r2SCAN+rVV10 gives amorphous Al64Si36 oxynitride with 47% N (remark: a learned potential made the glass) a density (d) of 3.059 g/cm^3, a tensile modulus of 186.336 GPa, an average number of nearest neighbors per cation of 4.284, a mean nearest-neighbour bond distance of 1.807 Å and a formation energy per atom (E_form) of -2.179 eV per atom.
r2SCAN+rVV10 gives amorphous As8Sb18Te47Se27 (at.%) (remark: a learned potential made the glass) a density (d) of 5.454 g/cm^3, a tensile modulus of 19.391 GPa, an average coordination number of 2.447, a mean nearest-neighbour bond distance of 2.725 Å and a formation energy per atom (E_form) of -0.004 eV per atom.
r2SCAN+rVV10 gives amorphous Ti55Ta45 oxide (remark: a learned potential made the glass) a mass per unit volume of 5.89 g/cm^3.
r2SCAN+rVV10 predicts that amorphous Ti47Si31Nb22 oxide (remark: a learned potential made the glass) has a density (d) of 3.419 g/cm^3, a tensile modulus of 78.459 GPa, an average number of nearest neighbors per cation of 4.865, a mean nearest-neighbour bond distance of 1.835 Å and a formation energy per atom (E_form) of -3.067 eV per atom.
r2SCAN gives amorphous W77Zr13B10 (remark: a learned potential made the glass) a mass per unit volume of 15.7 g/cm^3.
r2SCAN+rVV10 gives amorphous (ZrO2)0.78(Al2O3)0.22 (remark: a learned potential made the glass) a density (d) of 4.871 g/cm^3, a tensile modulus of 140.249 GPa, an average number of nearest neighbors per cation of 5.882, a mean nearest-neighbour bond distance of 2.040 Å and a formation energy per atom (E_form) of -3.518 eV per atom.
r2SCAN+rVV10 gives amorphous Ge29Si35Se36 (at.%) (remark: a learned potential made the glass) a mass per unit volume of 3.98 g/cm^3.
r2SCAN predicts that amorphous Fe44B32Co24 (remark: a learned potential made the glass) has a mass per unit volume of 7.43 g/cm^3.
r2SCAN gives amorphous Fe41Co28B19P12 (remark: a learned potential made the glass) a mass per unit volume of 7.31 g/cm^3.
r2SCAN+rVV10 predicts that amorphous Si18Te15Se39S28 (at.%) (remark: a learned potential made the glass) has a mass per unit volume of 3.53 g/cm^3.
r2SCAN+rVV10 gives amorphous (HfO2)0.806(ZrO2)0.147(Ta2O5)0.047 (remark: a learned potential made the glass) a density (d) of 8.781 g/cm^3, a tensile modulus of 145.998 GPa, an average number of nearest neighbors per cation of 6.400, a mean nearest-neighbour bond distance of 2.102 Å and a formation energy per atom (E_form) of -3.650 eV per atom.
r2SCAN predicts that Fe59Ni17B24 glass (at.%) (remark: a learned potential made the glass) has a mass per unit volume of 7.48 g/cm^3.
r2SCAN+rVV10 gives amorphous Si61Al15Mg13Zr11 oxynitride with 45% N (remark: a learned potential made the glass) a mass per unit volume of 3.21 g/cm^3.
r2SCAN+rVV10 gives amorphous (HfO2)0.782(Al2O3)0.117(TiO2)0.101 (remark: a learned potential made the glass) a mass per unit volume of 7.84 g/cm^3.
r2SCAN+rVV10 gives amorphous (SiO2)0.66(MgO)0.34 (remark: a learned potential made the glass) a mass per unit volume of 2.57 g/cm^3.
r2SCAN+rVV10 gives amorphous Bi58Hf24Ta18 oxide (remark: a learned potential made the glass) a mass per unit volume of 8.69 g/cm^3.
r2SCAN+rVV10 gives amorphous Hf31Si25Al22Y22 oxide (remark: a learned potential made the glass) a density (d) of 5.602 g/cm^3, a tensile modulus of 106.709 GPa, an average number of nearest neighbors per cation of 5.465, a mean nearest-neighbour bond distance of 2.022 Å and a formation energy per atom (E_form) of -3.464 eV per atom.
r2SCAN+rVV10 predicts that amorphous (SiO2)0.753(MgO)0.216(Al2O3)0.031 (remark: a learned potential made the glass) has a density (d) of 2.503 g/cm^3, a tensile modulus of 80.483 GPa, an average number of nearest neighbors per cation of 4.144, a mean nearest-neighbour bond distance of 1.726 Å and a formation energy per atom (E_form) of -2.965 eV per atom.
r2SCAN predicts that Al75W25 glass (remark: a learned potential made the glass; some cells are partly ordered) has a mass per unit volume of 6.89 g/cm^3.
r2SCAN+rVV10 gives amorphous (Ta2O5)0.352(TiO2)0.31(GeO2)0.282(Nb2O5)0.056 (remark: a learned potential made the glass) a mass per unit volume of 5.80 g/cm^3.
r2SCAN+rVV10 predicts that amorphous Al40Hf36Ta24 oxide (remark: a learned potential made the glass) has a mass per unit volume of 7.07 g/cm^3.
r2SCAN+rVV10 gives amorphous Si0.81Zr0.19O0.528N0.981 (remark: a learned potential made the glass) a mass per unit volume of 3.37 g/cm^3.
r2SCAN+rVV10 predicts that amorphous (SiO2)0.817(Y2O3)0.13(Al2O3)0.053 (remark: a learned potential made the glass) has a density (d) of 3.035 g/cm^3, a tensile modulus of 81.334 GPa, an average number of nearest neighbors per cation of 4.548, a mean nearest-neighbour bond distance of 1.855 Å and a formation energy per atom (E_form) of -3.159 eV per atom.
r2SCAN+rVV10 gives amorphous Ge43Te20Se20S17 (at.%) (remark: a learned potential made the glass) a density (d) of 4.563 g/cm^3, a tensile modulus of 24.511 GPa, an average coordination number of 2.830, a mean nearest-neighbour bond distance of 2.475 Å and a formation energy per atom (E_form) of -0.101 eV per atom.